AlO4Ta in No. 14, calculated at 600 K
functional: r²SCAN
lattice component of thermal conductivity (κl): 4.5 W/(m·K)
κL (isotopically pure): 4.5 W/(m·K)
lattice thermal conductivity at a grain size of 100 nm: 3.9 W/(m·K)
lattice heat diffusivity: 1.2 mm²/s
CV: 3.63 MJ/(m³ K)
heat-capacity-weighted mean anharmonic linewidth relative to frequency (%): 6.0

Ga2Se2S in Imm2, at 600 K
functional: r2SCAN+rVV10
50% thermal conductivity accumulation frequency: 50 1/cm
90% thermal conductivity accumulation frequency: 97 1/cm

AlCaLaO4 in No. 107
functional: r²SCAN
Raman shift of the strongest line: 290 1/cm
integrated intensity of the strongest Raman line as a percentage of the total: 20
Raman efficiency of the strongest peak: 15 ×10⁻⁹ per cm per sr
Raman efficiency (total): 72 ×10⁻⁹ per cm per sr
orientationally averaged clamped-ion permittivity: 3.98

BiNSr3 in No. 194
functional: r2SCAN+rVV10
single-axis rms displacement u_rms (Sr, 298 K): 0.116 Å
single-axis rms displacement u_rms (Bi, 298 K): 0.117 Å
single-axis rms displacement u_rms (N, 298 K): 0.105 Å